Computed values

## clean Co(0001), surface Co atom (bonded to 9 Co, and to Br of the adsorbate; level with the adsorbate-free surface's top heavy atom; one of 6 alike) beside intact adsorbed HfBr4, surface coverage 1.19 nm⁻²
PBEsol ΔSCF on r2SCAN+rVV10 geometries results
remark: its lab check passed, but had no case like this; about the mean of a spin-split line
ΔEB(Co 2p3/2) relative to the substrate line: -0.21 eV